Relaxed structures from a DFT study of these cases:
- an O vacancy with added H near the interface of amorphous La2O3 on amorphous SiO2
- an O vacancy near the interface of amorphous La2O3 on amorphous SiO2

They can include metastable forms and reference structures, such as a clean host or a free molecule. Learned potentials proposed many of the starting structures, and made any amorphous part.

A periodic cell (HLa36O123Si35, charge +2, net moment 1 μB), relaxed in r2SCAN:
195
Lattice="11 0 0 0 11 0 0 0 26.0342" pbc="T T T"
Si 1.407 3.868 0.005
O 5.733 8.192 0.139
O 4.676 5.815 0.239
O 0.88 8.15 0.31
La 1.307 0.813 0.407
O 7.385 10.963 0.442
O 9.941 0.423 0.809
La 8.713 2.971 0.762
O 2.774 3.276 0.752
O 0.175 3.34 0.932
La 10.328 6.363 0.902
O 2.951 10.35 1.027
La 2.79 7.201 1.391
O 6.079 3.201 1.463
La 7.289 9.01 2.021
O 8.735 4.899 2.216
O 5.356 10.651 2.256
O 0.96 6.131 2.54
O 9.434 8.144 2.591
La 6.304 5.261 2.669
O 1.317 0.857 2.935
O 8.647 2.038 2.899
La 2.345 4.051 3.107
O 3.946 5.731 3.152
La 10.086 0.065 3.309
La 6.489 1.436 3.384
O 2.613 8.414 3.408
La 3.215 10.625 3.369
O 6.412 7.488 3.624
O 7.839 10.362 3.923
La 9.382 3.946 4.335
La 0.163 7.48 4.303
O 6.853 3.945 4.454
O 3.517 2.709 4.626
O 0.847 4.204 4.936
O 10.286 1.741 5.008
La 4.147 7.381 4.997
La 7.864 8.303 5.279
O 10.35 9.518 5.279
O 9.254 6.255 5.554
O 6.339 1.264 5.712
La 1.495 1.865 5.667
O 2.797 10.761 5.816
O 1.762 7.5 6.119
La 5.298 3.475 6.164
O 5.758 8.661 6.247
La 8.666 0.8 6.385
O 4.108 5.611 6.467
La 1.747 5.278 6.976
La 1.319 9.61 7.116
O 8.844 3.036 7.402
La 5.078 10.633 7.452
O 1.66 2.909 7.717
O 10.676 0.352 7.898
La 8.742 5.422 7.854
O 6.411 4.719 8.15
O 4.988 1.996 8.195
O 7.489 0.157 8.279
O 10.988 5.382 8.571
O 3.043 9.87 8.619
H 6.642 8.728 8.807
La 4.96 6.402 8.926
O 2.965 5.276 9.099
La 7.143 2.503 9.171
La 10.661 2.797 9.176
O 5.794 8.825 9.284
La 3.226 2.795 9.472
La 9.409 10.198 9.489
O 8.693 4.332 10.029
O 9.167 1.368 10.363
La 1.241 5.989 10.571
O 0.233 8.929 10.641
O 1.154 3.651 10.769
La 2.55 9.782 10.903
O 2.523 1.163 10.982
O 6.145 6.459 11.092
O 3.241 7.371 11.17
O 6.567 2.43 11.513
O 4.15 3.777 11.555
O 8.451 9.872 11.623
La 6.403 8.735 11.672
La 8.05 5.229 12.013
O 4.871 10.468 12.282
Si 5.411 3.154 12.387
La 8.508 1.161 12.513
La 1.998 2.582 12.663
O 10.647 6.257 12.654
La 4.269 6.082 12.796
La 10.262 8.758 12.825
O 0.054 1.45 13.131
O 6.031 4.409 13.185
O 1.939 5.094 13.152
O 1.514 9.665 13.19
O 4.673 2.005 13.319
O 8.892 3.397 13.306
O 8.136 7.531 13.305
Si 4.799 0.39 13.593
Si 0.579 5.647 13.84
O 5.665 7.725 13.862
O 9.609 10.664 14.2
O 3.428 0.131 14.416
O 6.188 0.231 14.479
Si 10.694 0.794 14.58
Si 7.119 7.703 14.575
Si 2.112 10.187 14.582
O 10.819 4.502 14.718
Si 9.508 3.52 14.789
O 0.969 6.881 14.88
O 1.011 0.162 15.321
O 9.98 2.065 15.367
O 3.532 6.327 15.404
O 2.573 8.891 15.448
O 7.406 9.096 15.371
O 8.324 4.102 15.737
O 7.389 6.552 15.678
Si 2.251 7.348 15.759
Si 6.728 10.475 15.841
O 5.646 4.711 16.164
Si 7.234 5.115 16.376
Si 4.235 5.367 16.584
O 7.784 0.395 16.657
O 5.447 10.207 16.796
O 3.102 4.256 16.907
O 2.082 7.253 17.366
O 0.947 2.87 17.701
O 4.48 6.348 17.848
Si 8.259 1.136 18.015
O 7.575 5.16 17.969
O 9.87 1.31 18.102
Si 2.358 3.517 18.145
O 7.544 2.582 18.17
Si 3.344 7.384 18.397
Si 5.18 9.856 18.351
O 3.918 8.872 18.454
O 3.383 2.372 18.632
Si 10.736 2.528 18.731
O 9.743 3.806 18.905
Si 8.122 3.931 18.873
O 6.525 9.147 18.964
O 4.82 0.209 19.169
O 7.837 0.332 19.344
O 1.946 4.551 19.333
Si 3.761 1.271 19.748
O 2.9 6.924 19.856
Si 7.569 9.886 19.968
O 2.431 0.49 20.243
O 0.375 2.147 20.181
O 9.007 9.18 20.249
O 7.591 4.072 20.395
Si 2.506 5.504 20.508
Si 1.093 0.967 21.036
O 4.416 2.103 20.991
O 3.828 4.756 21.056
O 0.024 10.772 21.14
O 0.32 8.177 21.18
Si 10.242 9.378 21.302
O 6.738 10.064 21.344
O 1.487 5.898 21.717
Si 4.393 3.478 21.836
Si 7.434 3.81 21.968
Si 1.324 7.448 22.222
O 2.848 8.068 22.249
O 8.002 2.349 22.422
O 5.86 3.835 22.385
O 1.614 1.5 22.483
O 8.136 4.989 22.815
O 9.575 9.358 22.773
Si 6.307 10.007 22.862
O 3.496 3.278 23.184
O 4.764 9.607 23.176
Si 3.838 8.296 23.481
O 6.44 0.467 23.56
Si 2.431 2.14 23.721
O 0.797 7.719 23.73
O 7.178 8.906 23.662
Si 7.586 1.622 23.816
O 4.8 7.059 23.88
Si 8.756 8.654 23.941
O 9.024 7.086 24.116
Si 8.31 5.63 24.282
O 8.885 0.88 24.48
O 3.328 1.249 24.74
O 1.334 2.93 24.652
O 0.892 10.293 24.733
O 2.99 8.634 24.84
O 7.002 2.667 24.874
Si 1.283 8.776 24.917
O 6.856 5.914 25.003
O 9.202 4.823 25.316
Si 5.535 6.822 25.333
O 9.102 9.316 25.386
La 4.907 3.53 25.604
Si 8.846 10.887 25.794
O 1.474 5.448 25.909
La 4.824 10.542 25.941

A periodic cell (HLa36O123Si35, charge +2, net moment 1 μB), relaxed in r2SCAN:
195
Lattice="11 0 0 0 11 0 0 0 26.0342" pbc="T T T"
La 4.818 10.536 0.042
O 5.775 8.195 0.219
O 4.744 5.8 0.256
La 1.308 0.949 0.35
O 0.902 8.184 0.4
O 7.397 10.973 0.562
O 2.754 3.426 0.7
O 9.953 0.513 0.795
La 8.706 3.039 0.761
O 0.154 3.459 0.875
La 10.301 6.388 0.93
O 2.925 10.537 1.085
O 6.008 3.145 1.448
La 2.807 7.028 1.358
O 8.665 4.95 2.222
La 7.309 9.03 2.18
O 5.321 10.595 2.401
O 0.948 6.1 2.549
La 6.215 5.216 2.627
O 9.477 8.165 2.646
O 1.342 1.265 2.836
O 8.602 2.105 2.881
La 2.209 3.863 3.121
O 3.902 5.619 3.177
La 10.135 0.243 3.253
O 2.675 8.337 3.327
La 6.462 1.446 3.372
La 2.983 10.662 3.449
O 6.335 7.464 3.687
La 0.398 7.773 4.114
O 7.995 10.323 4.128
O 6.725 3.876 4.409
La 9.279 4.008 4.421
O 3.416 2.616 4.685
O 0.646 10.046 4.683
O 10.149 1.774 5.05
O 0.758 4.103 4.987
La 4.106 7.275 4.971
La 7.729 8.042 5.438
O 6.288 1.221 5.713
La 1.354 1.778 5.746
O 8.947 6.096 5.741
O 3.119 10.753 5.95
La 5.187 3.426 6.135
O 1.789 7.487 6.064
La 8.571 0.765 6.395
O 4.014 5.532 6.459
O 5.764 8.227 6.639
La 1.616 5.266 6.957
La 1.478 9.594 7.093
La 5.061 10.693 7.335
O 8.758 3.008 7.506
O 1.605 2.914 7.72
O 10.77 0.294 7.812
La 8.622 5.527 8.087
O 4.929 1.95 8.173
O 6.283 4.684 8.182
O 7.37 0.049 8.296
H 7.149 8.411 8.36
O 10.92 5.389 8.609
O 3.289 9.602 8.643
La 4.926 6.42 8.713
O 2.932 5.313 9.062
O 7.536 7.903 9.093
La 7.089 2.46 9.171
La 10.61 2.766 9.172
La 9.382 10.047 9.376
La 3.206 2.851 9.455
O 8.634 4.298 10.111
O 9.135 1.276 10.274
La 1.22 5.993 10.573
O 0.243 8.833 10.578
O 1.148 3.628 10.75
O 2.527 1.134 10.913
La 2.545 9.736 10.892
O 6.052 6.426 11.119
O 3.163 7.387 11.212
O 6.584 2.442 11.527
O 4.128 3.73 11.572
La 6.512 8.617 11.59
O 8.508 9.805 11.575
La 7.984 5.151 12.09
O 4.996 10.411 12.199
La 8.527 1.095 12.439
Si 5.394 3.113 12.4
La 1.996 2.536 12.623
O 10.63 6.223 12.662
La 4.245 6.073 12.774
La 10.279 8.713 12.792
O 0.029 1.417 13.074
O 5.983 4.364 13.229
O 1.918 5.04 13.155
O 1.509 9.62 13.15
O 4.685 1.921 13.287
O 8.873 3.321 13.312
O 8.121 7.53 13.26
Si 4.862 0.304 13.529
Si 0.563 5.601 13.844
O 5.673 7.734 13.822
O 9.633 10.614 14.175
O 3.485 0.006 14.327
O 6.224 0.172 14.46
Si 10.705 0.76 14.534
Si 2.129 10.143 14.533
Si 7.114 7.688 14.55
O 10.785 4.468 14.718
Si 9.497 3.46 14.79
O 0.96 6.831 14.887
O 1.061 0.171 15.245
O 10.008 2.015 15.354
O 3.535 6.321 15.406
O 2.541 8.86 15.433
O 7.42 9.046 15.397
O 7.404 6.485 15.596
O 8.304 4.032 15.737
Si 2.237 7.319 15.759
Si 6.752 10.444 15.84
O 5.636 4.701 16.183
Si 7.232 5.079 16.356
Si 4.234 5.377 16.598
O 7.801 0.376 16.656
O 5.475 10.193 16.806
O 3.088 4.284 16.936
O 2.077 7.249 17.369
O 0.94 2.9 17.716
O 7.584 5.153 17.947
O 4.481 6.37 17.854
Si 8.263 1.127 18.015
O 9.873 1.315 18.104
O 7.541 2.571 18.174
Si 2.348 3.544 18.172
Si 3.338 7.403 18.399
O 3.908 8.894 18.448
Si 5.184 9.865 18.362
O 3.373 2.39 18.636
Si 10.731 2.535 18.738
O 9.734 3.807 18.919
Si 8.115 3.928 18.869
O 6.508 9.153 19.018
O 4.824 0.232 19.16
O 7.847 0.325 19.347
O 1.944 4.569 19.374
Si 3.771 1.294 19.747
O 2.885 6.963 19.863
Si 7.558 9.9 20.011
O 0.376 2.151 20.185
O 2.449 0.51 20.257
O 8.99 9.188 20.313
O 7.576 4.081 20.389
Si 2.517 5.543 20.529
Si 1.102 0.978 21.039
O 4.435 2.142 20.975
O 3.869 4.812 21.035
O 0.042 10.776 21.14
O 0.303 8.182 21.259
Si 10.239 9.399 21.35
O 6.727 10.118 21.384
Si 4.413 3.522 21.812
O 1.522 5.928 21.764
Si 7.447 3.836 21.968
Si 1.33 7.47 22.293
O 2.85 8.104 22.314
O 8.017 2.376 22.432
O 5.873 3.858 22.396
O 1.614 1.521 22.486
O 8.155 5.022 22.798
O 9.583 9.443 22.824
Si 6.29 10.07 22.905
O 3.488 3.338 23.142
O 4.754 9.656 23.229
Si 3.839 8.343 23.546
O 6.402 0.54 23.587
Si 2.433 2.205 23.695
O 7.178 8.989 23.714
Si 7.58 1.662 23.828
O 0.815 7.743 23.807
O 4.809 7.11 23.94
Si 8.758 8.717 23.975
O 9.028 7.145 24.082
Si 8.336 5.681 24.259
O 8.839 0.877 24.509
O 1.326 3.015 24.603
O 3.331 1.345 24.741
O 0.899 10.314 24.784
O 7.033 2.732 24.88
O 3.006 8.671 24.922
O 6.89 5.96 24.987
Si 1.292 8.803 25
O 9.228 4.881 25.298
Si 5.581 6.852 25.369
O 9.101 9.345 25.439
La 4.894 3.514 25.553
O 1.432 5.554 25.823
Si 8.829 10.915 25.846
Si 1.384 3.976 25.976

A periodic cell (HLa36O123Si35, charge +2, net moment 1 μB), relaxed in r2SCAN:
195
Lattice="11 0 0 0 11 0 0 0 26.0342" pbc="T T T"
La 4.911 10.47 0.086
O 4.759 5.75 0.242
La 1.361 0.933 0.331
O 5.788 8.14 0.277
O 0.939 8.189 0.396
O 7.45 10.888 0.624
La 8.751 3.025 0.728
O 2.754 3.414 0.678
O 10.005 0.496 0.771
O 0.168 3.443 0.886
La 10.319 6.418 0.906
O 2.995 10.545 1.076
La 2.821 6.999 1.343
O 6.002 3.11 1.465
O 8.681 4.945 2.192
La 7.341 8.96 2.357
O 5.356 10.545 2.447
O 0.946 6.087 2.545
La 6.247 5.194 2.636
O 9.576 8.215 2.565
O 1.367 1.244 2.818
O 8.643 2.086 2.842
La 2.241 3.828 3.091
O 3.926 5.589 3.14
La 10.171 0.2 3.213
O 2.693 8.317 3.304
La 6.499 1.429 3.351
La 3.013 10.639 3.443
O 6.4 7.396 3.855
La 0.383 7.761 4.107
O 8.043 10.311 4.175
La 9.335 3.974 4.338
O 6.772 3.826 4.395
O 3.445 2.554 4.635
O 0.692 10.044 4.672
La 4.106 7.237 4.933
O 10.171 1.734 5.02
O 0.79 4.05 4.96
O 6.311 1.184 5.707
La 1.38 1.737 5.705
O 9.023 6.069 5.707
La 7.699 7.963 5.786
O 3.147 10.723 5.951
La 5.209 3.357 6.104
O 1.797 7.451 6.056
La 8.596 0.683 6.335
O 4.021 5.453 6.413
O 5.573 8.12 6.727
La 1.645 5.225 6.917
La 1.498 9.566 7.072
La 5.057 10.643 7.35
O 8.845 2.874 7.52
O 1.666 2.868 7.697
O 10.817 0.251 7.846
La 8.732 5.308 7.99
O 6.317 4.603 8.106
O 4.942 1.896 8.177
O 7.378 10.985 8.274
O 8.146 7.698 8.474
O 0 5.337 8.599
La 4.965 6.408 8.554
O 3.272 9.607 8.672
O 2.956 5.342 9.044
La 7.12 2.368 9.126
La 10.693 2.611 9.157
H 7.556 7.498 9.231
La 9.373 9.95 9.3
La 3.253 2.866 9.431
O 8.685 4.186 10.114
O 9.162 1.202 10.245
La 1.228 5.969 10.52
O 0.254 8.807 10.59
O 1.167 3.639 10.744
O 6.436 6.787 10.69
O 2.497 1.156 10.874
La 2.536 9.762 10.893
O 3.253 7.4 11.343
O 6.519 2.376 11.47
O 8.456 9.772 11.526
O 4.105 3.774 11.566
La 6.425 8.727 11.81
La 8.089 5.238 11.97
Si 5.407 3.16 12.343
O 4.851 10.502 12.27
La 8.54 1.136 12.377
La 1.991 2.543 12.604
O 10.616 6.228 12.628
La 10.265 8.739 12.764
La 4.145 6.055 12.862
O 6.044 4.476 13.038
O 0.012 1.464 13.082
O 1.478 9.709 13.145
O 1.884 5.036 13.212
O 4.699 2.041 13.34
O 8.831 3.373 13.281
O 8.142 7.553 13.339
Si 4.783 0.417 13.588
Si 0.515 5.628 13.849
O 5.684 7.636 13.878
O 9.572 10.662 14.121
O 3.381 0.174 14.375
O 6.141 0.193 14.498
Si 10.643 0.798 14.528
Si 2.072 10.219 14.543
Si 7.132 7.668 14.619
O 10.695 4.54 14.739
Si 9.427 3.5 14.771
O 0.918 6.893 14.86
O 0.96 0.177 15.279
O 9.941 2.055 15.334
O 3.472 6.36 15.402
O 2.53 8.916 15.399
O 7.364 9.073 15.403
O 8.222 4.029 15.73
O 7.429 6.523 15.711
Si 2.189 7.384 15.745
Si 6.701 10.463 15.862
O 5.586 4.761 16.14
Si 7.189 5.085 16.385
Si 4.184 5.419 16.594
O 7.776 0.381 16.652
O 5.442 10.204 16.845
O 3.056 4.316 16.938
O 2.034 7.321 17.353
O 0.917 2.921 17.712
O 4.434 6.418 17.84
Si 8.253 1.115 18.015
O 7.508 5.116 17.979
O 9.86 1.323 18.078
O 7.509 2.544 18.192
Si 2.334 3.543 18.169
Si 3.289 7.443 18.398
Si 5.166 9.875 18.404
O 3.874 8.925 18.488
O 3.365 2.377 18.591
Si 10.707 2.543 18.728
O 9.696 3.804 18.913
Si 8.074 3.899 18.89
O 6.486 9.145 19.047
O 4.83 0.247 19.199
O 7.865 0.294 19.341
O 1.955 4.54 19.4
Si 3.757 1.315 19.741
O 2.822 6.968 19.843
Si 7.57 9.879 20.02
O 2.435 0.53 20.243
O 0.347 2.152 20.173
O 9.001 9.155 20.299
O 7.546 4.041 20.411
Si 2.515 5.545 20.533
Si 1.084 0.985 21.027
O 4.404 2.189 20.955
O 3.899 4.867 21.032
O 0.037 10.77 21.114
O 0.328 8.181 21.259
Si 10.25 9.386 21.337
O 6.77 10.118 21.406
Si 4.397 3.557 21.813
O 1.516 5.911 21.769
Si 7.43 3.801 21.992
Si 1.343 7.456 22.298
O 2.877 8.055 22.32
O 8.002 2.34 22.448
O 5.857 3.836 22.429
O 1.592 1.533 22.471
O 8.152 4.989 22.804
O 9.586 9.439 22.805
Si 6.304 10.053 22.919
O 3.438 3.383 23.115
O 4.771 9.623 23.209
Si 3.87 8.308 23.548
O 6.388 0.518 23.615
Si 2.417 2.223 23.675
O 7.196 8.987 23.744
Si 7.58 1.626 23.849
O 0.828 7.737 23.807
O 4.857 7.093 23.952
O 9.046 7.126 24.029
Si 8.782 8.702 23.966
Si 8.361 5.667 24.252
O 8.826 0.828 24.529
O 1.301 3.012 24.594
O 3.339 1.375 24.705
O 0.955 10.308 24.759
O 7.05 2.707 24.899
O 3.037 8.635 24.922
O 6.936 5.952 25.015
Si 1.328 8.796 24.992
O 9.276 4.873 25.276
Si 5.61 6.818 25.39
O 9.164 9.308 25.424
La 4.894 3.468 25.555
O 1.431 5.545 25.816
Si 8.862 10.86 25.869
Si 1.379 3.967 25.967

A periodic cell (HLa36O123Si35, net moment 1 μB), relaxed in r2SCAN:
195
Lattice="11 0 0 0 11 0 0 0 26.0342" pbc="T T T"
O 4.532 5.776 0.007
La 4.916 10.462 0.041
Si 1.349 3.887 0.082
O 5.7 8.101 0.27
O 0.928 8.212 0.315
La 1.36 0.85 0.502
O 7.434 10.793 0.546
O 9.989 0.43 0.794
La 8.713 2.987 0.756
O 2.725 3.337 0.831
O 0.113 3.288 0.941
La 10.311 6.473 0.891
O 3.021 10.396 1.093
La 2.791 7.084 1.387
O 6.074 3.282 1.539
O 8.771 5.005 2.163
O 5.403 10.654 2.351
La 7.229 9.022 2.497
O 0.879 6.153 2.573
O 9.511 8.358 2.568
O 8.594 2.054 2.823
La 6.459 5.341 2.779
O 4.096 5.779 2.932
O 1.328 0.906 2.977
La 10.05 0.037 3.267
La 2.745 3.869 3.305
O 2.676 8.325 3.406
La 6.365 1.558 3.455
La 3.222 10.603 3.479
O 6.418 7.465 4.043
O 4.057 2.239 4.142
La 9.641 3.934 4.176
La 0.181 7.609 4.233
O 7.923 10.357 4.318
O 6.954 4.043 4.537
O 0.995 3.717 4.806
O 10.109 1.697 5.004
La 4.013 7.185 4.978
O 0.234 9.851 4.987
O 3.556 4.951 5.613
La 1.258 1.541 5.673
O 10.032 5.772 5.664
O 6.303 1.444 5.832
O 2.908 10.784 6.018
O 1.782 7.391 6.114
La 7.299 8.54 6.085
La 5.312 3.51 6.178
La 8.479 0.963 6.42
La 1.4 5.133 6.739
O 5.288 7.894 7.007
La 1.288 9.459 7.115
La 4.854 10.677 7.445
O 8.737 3.053 7.591
O 1.484 2.777 7.679
O 7.34 10.351 7.694
O 10.556 0.184 7.817
La 8.787 5.601 7.773
O 8.785 7.913 7.869
O 6.216 4.863 8.125
O 4.953 1.999 8.264
O 10.895 5.24 8.622
O 2.967 9.726 8.644
O 2.883 5.35 8.865
La 4.838 6.675 8.989
La 10.557 2.717 9.136
La 7.005 2.868 9.24
La 9.217 9.824 9.183
La 3.13 2.91 9.351
H 5.325 9.1 9.782
O 8.866 1.316 10.097
O 8.519 4.489 10.136
La 1.177 6.022 10.431
O 0.241 8.695 10.565
O 1.109 3.657 10.729
O 2.511 1.179 10.879
La 2.64 9.776 10.858
O 3.227 7.3 11.126
O 6.15 6.625 11.159
O 4.135 3.784 11.513
O 8.451 9.779 11.479
O 6.503 2.384 11.57
La 6.387 8.811 11.848
La 8.031 5.317 12.109
La 8.502 1.136 12.275
Si 5.357 3.155 12.4
O 4.776 10.493 12.378
La 1.958 2.571 12.557
O 10.626 6.246 12.637
La 10.284 8.746 12.687
La 4.231 6.088 12.78
O 10.995 1.426 13.041
O 1.526 9.677 13.128
O 5.97 4.425 13.185
O 1.924 5.062 13.171
O 8.823 3.35 13.275
O 4.588 2.046 13.365
O 8.16 7.601 13.4
Si 4.719 0.436 13.668
Si 0.551 5.619 13.818
O 5.669 7.687 13.963
O 9.508 10.659 14.076
O 3.35 0.17 14.497
O 6.112 0.253 14.539
Si 10.601 0.766 14.482
Si 2.052 10.185 14.551
Si 9.456 3.479 14.744
O 10.751 4.484 14.678
Si 7.13 7.718 14.659
O 0.936 6.837 14.89
O 0.889 0.104 15.257
O 9.955 2.035 15.323
O 3.504 6.324 15.409
O 2.514 8.879 15.412
O 7.353 9.114 15.467
O 8.291 4.071 15.728
O 7.441 6.555 15.741
Si 2.213 7.338 15.748
Si 6.695 10.515 15.884
O 5.644 4.737 16.179
Si 7.24 5.105 16.394
Si 4.23 5.392 16.59
O 7.788 0.43 16.656
O 5.436 10.282 16.877
O 3.112 4.278 16.957
O 2.068 7.276 17.363
O 0.952 2.891 17.738
O 4.48 6.396 17.836
Si 8.267 1.149 18.02
O 7.578 5.149 17.99
O 9.877 1.329 18.122
O 7.545 2.587 18.189
Si 2.369 3.524 18.184
Si 3.33 7.409 18.394
Si 5.17 9.879 18.415
O 3.898 8.9 18.474
O 3.386 2.359 18.641
Si 10.74 2.544 18.765
O 9.742 3.818 18.935
Si 8.12 3.929 18.907
O 6.505 9.148 19.022
O 4.815 0.211 19.265
O 7.832 0.331 19.333
O 1.965 4.54 19.389
Si 3.75 1.291 19.797
O 2.887 6.934 19.845
Si 7.589 9.893 19.985
O 0.368 2.17 20.219
O 9.04 9.193 20.202
O 2.416 0.516 20.283
O 7.583 4.051 20.423
Si 2.517 5.529 20.542
O 4.391 2.151 21.016
Si 1.087 0.998 21.092
O 3.853 4.811 21.093
O 0.334 8.205 21.182
O 0.02 10.799 21.156
Si 10.246 9.396 21.296
O 6.824 10.091 21.387
O 1.489 5.934 21.738
Si 4.379 3.515 21.883
Si 7.431 3.804 22.006
Si 1.336 7.49 22.244
O 2.865 8.087 22.239
O 5.858 3.831 22.412
O 1.612 1.531 22.529
O 8.018 2.356 22.473
O 9.527 9.384 22.73
O 8.124 5 22.819
Si 6.308 10.07 22.885
O 4.753 9.677 23.087
O 3.46 3.326 23.202
Si 3.871 8.358 23.457
O 6.388 0.537 23.559
O 0.81 7.793 23.739
Si 2.429 2.171 23.785
O 4.907 7.181 23.826
O 7.17 9.018 23.756
Si 7.571 1.631 23.869
Si 8.756 8.689 23.94
O 8.988 7.113 24.018
Si 8.303 5.66 24.284
O 8.82 0.832 24.538
O 1.332 2.956 24.706
O 0.975 10.366 24.734
O 3.362 1.314 24.791
O 3.034 8.667 24.822
O 6.995 2.682 24.918
Si 1.331 8.846 24.934
O 6.864 5.94 25.022
O 9.226 4.876 25.299
Si 5.519 6.825 25.319
O 9.226 9.297 25.356
La 4.869 3.499 25.704
O 1.363 5.463 25.93
Si 8.868 10.819 25.858

A periodic cell (HLa36O123Si35, net moment 1 μB), relaxed in r2SCAN:
195
Lattice="11 0 0 0 11 0 0 0 26.0342" pbc="T T T"
La 4.89 10.441 0.05
Si 1.308 3.897 0.092
O 5.678 8.088 0.265
O 0.902 8.206 0.323
La 1.291 0.854 0.449
O 7.37 10.818 0.568
O 9.93 0.429 0.816
La 8.671 2.987 0.794
O 0.067 3.272 0.925
O 2.685 3.373 0.853
La 10.271 6.481 0.929
O 2.995 10.446 1.054
La 2.757 7.027 1.377
O 6.019 3.279 1.578
O 8.733 5 2.191
O 5.359 10.585 2.439
La 7.223 9.017 2.515
O 0.822 6.105 2.614
O 9.511 8.398 2.608
La 6.428 5.334 2.829
O 1.223 0.889 2.883
O 8.543 2.022 2.86
O 4.082 5.777 2.928
La 10.026 0.032 3.281
La 2.732 3.859 3.336
O 2.635 8.302 3.35
La 3.101 10.616 3.431
La 6.291 1.567 3.462
O 3.931 2.139 4.134
O 6.394 7.499 4.056
La 9.674 3.96 4.193
La 0.225 7.636 4.268
O 7.888 10.293 4.409
O 6.917 3.982 4.548
O 1.022 3.672 4.882
O 10.12 1.704 5.013
La 4 7.265 4.974
O 0.362 9.92 5.03
O 3.648 5.005 5.615
O 9.953 5.814 5.621
La 1.216 1.472 5.737
O 6.188 1.351 5.83
O 3.243 10.318 5.854
O 1.808 7.371 6.061
La 7.448 8.481 6.137
La 5.347 3.559 6.263
La 8.443 1.012 6.41
La 1.538 5.102 6.802
O 5.332 8.101 6.923
La 1.514 9.485 7.151
La 4.956 10.75 7.429
O 1.532 2.721 7.645
O 8.714 3.076 7.582
O 7.414 10.322 7.636
O 10.593 0.318 7.744
La 8.869 5.61 7.813
O 8.9 7.928 7.888
O 6.341 4.984 8.016
O 5.095 2.091 8.292
O 10.977 5.122 8.613
O 2.903 10.825 8.637
O 3.03 5.122 8.852
La 4.803 6.63 8.969
La 10.584 2.675 9.086
La 9.35 9.895 9.17
La 7.041 2.983 9.307
La 3.098 2.45 9.405
H 5.067 9.137 9.726
O 8.86 1.343 10.067
O 8.565 4.57 10.158
La 1.364 5.826 10.404
O 0.241 9.036 10.536
O 1.17 3.485 10.72
La 2.63 9.779 10.777
O 6.178 6.61 11.107
O 3.285 7.202 11.105
O 2.604 1.067 11.22
O 8.445 9.791 11.419
O 4.128 3.722 11.513
O 6.508 2.349 11.577
La 6.391 8.801 11.762
La 8.071 5.356 12.148
La 8.498 1.121 12.258
Si 5.362 3.133 12.399
O 4.869 10.494 12.357
O 10.64 6.281 12.61
La 10.318 8.792 12.637
La 1.972 2.573 12.686
La 4.272 6.071 12.783
O 10.969 1.397 13.001
O 1.931 5.088 13.119
O 1.594 9.601 13.094
O 5.995 4.418 13.153
O 8.822 3.339 13.263
O 4.633 2.042 13.413
O 8.178 7.651 13.364
Si 4.764 0.422 13.652
Si 0.561 5.64 13.782
O 5.695 7.711 13.918
O 9.509 10.635 14.078
O 3.397 0.126 14.473
O 6.15 0.243 14.542
Si 10.61 0.746 14.451
Si 2.095 10.151 14.509
O 10.777 4.47 14.618
Si 7.15 7.739 14.626
Si 9.479 3.466 14.721
O 0.952 6.819 14.888
O 0.926 0.092 15.186
O 9.992 2.027 15.302
O 3.525 6.312 15.404
O 2.529 8.865 15.416
O 7.363 9.098 15.496
O 8.33 4.064 15.722
O 7.465 6.533 15.666
Si 2.229 7.323 15.741
Si 6.717 10.513 15.888
O 5.67 4.735 16.169
Si 7.269 5.104 16.367
Si 4.253 5.383 16.585
O 7.813 0.429 16.658
O 3.139 4.262 16.948
O 5.458 10.3 16.888
O 2.082 7.254 17.356
O 0.963 2.89 17.729
O 4.495 6.384 17.836
Si 8.275 1.157 18.019
O 7.602 5.163 17.967
O 9.885 1.335 18.124
O 7.558 2.6 18.183
Si 2.378 3.528 18.177
Si 3.344 7.404 18.384
Si 5.171 9.885 18.417
O 3.906 8.897 18.452
O 3.383 2.365 18.662
Si 10.749 2.552 18.757
O 9.757 3.831 18.922
Si 8.135 3.944 18.894
O 6.5 9.158 19.045
O 4.801 0.209 19.274
O 7.829 0.347 19.334
O 1.961 4.562 19.363
Si 3.741 1.289 19.812
O 2.901 6.945 19.842
Si 7.575 9.918 20.002
O 0.371 2.179 20.215
O 9.021 9.214 20.239
O 2.407 0.516 20.299
O 7.607 4.064 20.417
Si 2.513 5.539 20.526
O 4.384 2.145 21.035
Si 1.078 1.01 21.101
O 3.841 4.806 21.075
O 0.312 8.219 21.197
O 0.005 10.817 21.186
Si 10.23 9.413 21.327
O 6.802 10.142 21.397
O 1.481 5.941 21.717
Si 4.377 3.524 21.878
Si 7.434 3.816 22
Si 1.319 7.489 22.243
O 2.841 8.104 22.237
O 5.858 3.854 22.389
O 1.601 1.561 22.532
O 7.996 2.363 22.485
O 8.131 5 22.828
O 9.52 9.391 22.766
Si 6.277 10.098 22.892
O 4.723 9.698 23.094
O 3.461 3.353 23.205
Si 3.846 8.371 23.454
O 6.349 0.559 23.581
O 0.799 7.758 23.746
Si 2.421 2.205 23.782
O 4.888 7.197 23.812
O 7.14 9.037 23.752
Si 7.538 1.651 23.883
O 8.948 7.122 24.044
Si 8.719 8.698 23.959
Si 8.278 5.66 24.299
O 8.777 0.839 24.558
O 1.322 2.989 24.702
O 0.93 10.337 24.714
O 3.342 1.341 24.791
O 3.011 8.664 24.826
O 6.969 2.704 24.935
Si 1.304 8.823 24.936
O 6.824 5.924 25.009
O 9.188 4.887 25.334
Si 5.488 6.821 25.304
O 9.158 9.302 25.39
La 4.831 3.496 25.719
O 1.299 5.474 25.947
Si 8.806 10.829 25.879
O 4.483 5.774 26.006
